Computed values

- Hf2TiSnO8 (Immm), -0.75% uniaxial strain along [010]: rSCAN theoretical bandgap energy 2.38 eV
- Sn$_{4}$SSe$_{2}$Te (No. 25), -1% isotropic strain within the (001) plane: LDA volume 26.5 Å3/atom
- ZnGeN$_{2}$ (No. 166): PBE average electron effective mass 0.43 m_e
- GaAl$_{3}$N$_{4}$ (No. 156): PBE harmonic mean of the directional hole effective masses 0.713 m_e
- Cu$_{2}$NI (No. 5): PBEsol ρ 5.763 g/cm3, average nearest-neighbor distance ⟨d$_{NN}$⟩ 2.028 Å, lattice parameter along the a axis 5.057 Å, unit-cell edge length b 5.061 Å, lattice constant c 6.520 Å, lattice angle β of the conventional cell 112.2 deg
- cubic SrMoO3 (Pm-3m): PET-OMAD-S (machine-learned potential) volume 12.4 Å3/atom
- BaSrV$_{2}$O$_{6}$ (No. 187), in the BaSrMn$_{2}$O$_{6}$ lattice: PBEsol average nearest-neighbor distance ⟨d$_{NN}$⟩ 2.097 Å, avg. NN distance at the V site (6 neighbors) 1.928 Å
- GeSi$_{7}$C$_{8}$ (No. 156): PBE theoretical smallest direct gap 3.309 eV
- ZnNb$_{2}$Se$_{6}$ (No. 136), at 2 GPa: PBE density of states N(E) averaged over approximately E$_{F}$ ± 0.4 eV 0.482 states/eV per atom
- Pt2Pd2GeSi3 (Pm), at 10 GPa: PBEsol density of states N(E) averaged over approximately E$_{F}$ ± 0.2 eV 0.230 states/eV per atom
- CdIn2GeO4 (P-3m1): r2SCAN+rVV10 ΔE$_{f}$ -1.05 eV per atom
- zinc blende AlP (No. 216), [110], [001] shear strain component = +3.38%: PBE0 theoretical smallest direct gap 4.844 eV [experiment: unstrained AlP (F-43m): smallest direct gap 3.62 eV]
- RhCoAl$_{2}$ (No. 123), -1.5% [100] uniaxial strain: RPBE (remark: without LO-TO splitting) highest-frequency Γ mode without LO–TO splitting 380 cm⁻¹
- In$_{2}$Al$_{3}$As$_{5}$ (No. 5), -1.5% isotropic strain within the (001) plane: PBEsol harmonic mean of the directional hole effective masses 0.187 m_e, strain energy per atom 4.045 meV per atom, mean in-plane stress (negative in compression) -1.746 GPa
- WVO$_{4}$ (No. 65): PET-OMat-S (machine-learned potential) (remark: doubtful: it relaxed to a cell whose proportions differ from the given one's by over 8%) bulk modulus B$_{0}$ 211 GPa
- WReO$_{6}$, sheet: LDA (remark: doubtful) density of states N(E) averaged over approximately E$_{F}$ ± 0.2 eV 0.247 states/eV per atom
- InGaAl2N4 (Cm), +4.5% uniaxial strain along [001]: PBE maximum first-shell Ga–neighbour separation r$_{max}$ 2.106 Å, mean transverse strain ε$_{trans}$ -1.070 %
- Al$_{3}$As$_{2}$PO$_{12}$ (No. 5), -1.6% [001] uniaxial strain: PBE maximum first-shell O–neighbour separation r$_{max}$ 1.768 Å, mean transverse strain ε$_{trans}$ 0.388 %
- HfNbO4 (P2_1/c): MACE-MPA-0 (machine-learned potential) volume 12.5 Å3/atom
- Mn$_{2}$Sn$_{4}$O$_{9}$F$_{2}$ (No. 12): r2SCAN magnetic moment 0.59 μB per atom
- Ba$_{2}$ZrSnO$_{6}$ (No. 225), +2% biaxial strain in (001), no Poisson relaxation: PBE (remark: doubtful) strain energy per atom 11.42 meV per atom
- Cu$_{4}$Al$_{3}$ (No. 12), +2% biaxial strain in (001), no Poisson relaxation: r2SCAN theoretical bandgap energy 0.00 eV [experiment: unstrained Cu4Al3 (monoclinic): band gap 0 eV (metallic, no gap)]
- MnFe$_{2}$Ga (No. 139), +2.25% isotropic strain within the (001) plane: PBEsol (remark: doubtful) strain energy per atom 11.55 meV per atom
- NbWO$_{4}$ (No. 65), +2.4% isotropic strain within the (001) plane: PBE density of states N(E) averaged over approximately E$_{F}$ ± 0.2 eV 0.499 states/eV per atom, strain energy per atom 20.55 meV per atom, mean in-plane stress (negative in compression) 11.80 GPa